Computed values

At the TASK level, an O vacancy with extra F near the Si(001)/SiO2 interface, model 3 (0.4 Å from interface 1 on the amorphous SiO2 side) (remark: one site in one model; one charge is only metastable; the passivant doesn't stay bonded at the defect; its rebonding leaves an atom further out short of a bond; its depth differs with its charge; the same calculation in HSE06 missed its lab check) shows an E_t − E_v (+1/0), Si of -0.17 eV.